BaSr5S3I6 [Cm]; TM; computed band gap E$_g$ 2.97 eV
SrFeCoSi$_2$, (100)-oriented film, thickness ≈ 12 Å; PBEsol; WF 3.86 eV
Cs$_2$TeO$_3$ [#143], Ga substitutional on Te, substitution level 1/6; PBEsol; energy of substitution 1.35 eV
In$_3$GaN$_4$ [#121]; r²SCAN; computed band gap E$_g$ 0.27 eV
LaRhNiAl$_2$ [#67], Cu substitutional on Rh, substitution level 1/6; r²SCAN; energy of substitution 1.64 eV
chalcopyrite CuBSe2 [I-42d], Ge substituting for B, 1 in 8; PBEsol; energy of substitution 0.87 eV
Np$_2$Rh$_2$In (100) surface [#127], 7.5 Å thick; PBEsol; WF 3.29 eV
MgCd$_2$Zn$_3$O$_6$ [#6], neutral H interstitial, 24-site supercell, all Δμ = 0 relative to the elemental phases; vdW-DF-cx (remark: doubtful: it includes the strain energy of another functional's geometry); formation enthalpy 0.53 eV
U$_2$SbN$_2$ (101) surface [#139], 7.3 Å thick; LDA; computed band gap E$_g$ 0.00 eV
Sc$_5$As$_2$Se$_2$ [#64], Y substitutional on Sc (next to 4 As and 2 Se), substitution level 1/20; HSE06; energy of substitution 0.44 eV
PdNi$_2$B [#63]; r2SCAN-L (remark: doubtful: it includes the strain energy of another functional's geometry); heat of formation -0.18 eV atom⁻¹
RbK4CuSb2(11-20) surface [R-3m], 11.8 Å thin film; PBEsol; ionization potential (IP) 2.55 eV